Computed values

Formula  Space group  System  Method  Remark  Result  measured
La7LuSi8O28  P1  -  DFT-r2SCAN  -  mean distance from La to its 7 nearest neighbours 2.500 Å  -
Sc₄Hf₃TaN₈  No. 166  P incorporated on the N sublattice (P_N) (next to 3 Hf and 3 Sc), 1 in every 16 substituted  DFT-r2SCAN  -  lattice constant a 6.409 Å; lattice constant c 15.77 Å; mean distance from the doped site to its 6 nearest neighbours 2.393 Å; change in volume per atom 3.479 %  -
ordered Si₀.₅Ge₀.₅C  No. 31  -  DFT-r2SCAN  -  hole mass (harmonic mean over directions) 0.600 m_e; shear modulus (Hill average) 144.4 GPa; Young's modulus (Hill average) 346.9 GPa; energy of mixing from SiC and GeC in the P42/mnm structure 17.93 meV/atom; Poisson's ratio (Hill average) 0.201; Vickers hardness (empirical estimate) 21.81 GPa  -
Mn3Si  Fm-3m  -  r2SCAN+rVV10  doubtful: the cells may be in different spin or electronic states, so their differences needn't come from the stated change  density of states within about 0.4 eV of the Fermi level 0.591 states/eV per atom; spin polarisation near the Fermi level -43.21 %; largest spin moment on one atom 1.649 μB  ordered moment 0.19 μB (DO3, for Mn, A,C site)
Ta₃W₄N₇  No. 187  Sn incorporated on the W sublattice (Sn_W) (site 1 of 2), dopant: Sn, 25%  DFT (LDA)  -  density of states within about 0.4 eV of the Fermi level 0.306 states/eV per atom  -
ScFe₄P₂  No. 136  -  HISS  -  density of states within about 0.4 eV of the Fermi level 0.227 states/eV per atom; spin polarisation near the Fermi level -54.19 %; largest spin moment on one atom 2.821 μB  -
Cu₂ZnI₄  No. 111  neutral native Cu interstitial (Cuᵢ), 28 atoms/cell  DFT-r2SCAN  -  largest shift of a host atom 0.351 Å  -
Ti₃TaRu₄  No. 123  -  BEEF-vdW  -  density of states within about 0.2 eV of the Fermi level 0.476 states/eV per atom  -
ordered Ge₁.₅Si₃.₅C  No. 8  neutral Si vacancy (V_Si) (site 4 of 7), 36 atoms/cell  DFT-HSE06  -  density of states within about 0.4 eV of the Fermi level 0.141 states/eV per atom  -
stannite copper cadmium germanium selenide  -  N incorporated on the Se sublattice (N_Se), 1 in every 16 substituted  DFT-r2SCAN  -  lattice constant a 5.688 Å; lattice constant c 10.99 Å; mean distance from the doped site to its 4 nearest neighbours 1.984 Å; change in volume per atom -3.772 %  -
Yb₄Ni₈Sn₃Pb  No. 123  -  AM05  doubtful: it includes the strain energy of another functional's geometry  energy of formation -0.22 eV per atom  -
Ba₄SrB₃N₆  No. 229  neutral N vacancy (V_N), 28 atoms/cell  DFT-PBEsol  -  density of states within about 0.4 eV of the Fermi level 0.429 states/eV per atom  -
CsMg₄As₃  No. 123  neutral Cs vacancy (V_Cs), 32 atoms/cell  DFT-r2SCAN  -  mean outward shift of the defect site's first shell of neighbours -0.001 Å; largest shift of a host atom 0.084 Å  -
Mn₃Ga₄  No. 166  -  DFT-PBEsol  -  elastic constant C13 64.67 GPa; elastic constant C33 195.4 GPa; elastic constant C44 42.52 GPa; largest spin moment on one atom 2.509 μB; Poisson's ratio (Hill average) 0.322; longitudinal speed of sound in a polycrystal 4.989 km/s  -
CaMg₅La₂  No. 12  neutral La vacancy (V_La), 32-atom simulation cell, with respect to the elemental phases  DFT-r2SCAN  -  defect formation energy 1.94 eV  -
(100)-oriented Pd₂Ni surface  No. 139  t_film = 4.1 Å  DFT-r2SCAN  -  density of states within about 0.2 eV of the Fermi level 0.989 states/eV per atom; spin polarisation near the Fermi level -66.85 %; largest spin moment on one atom 1.235 μB  -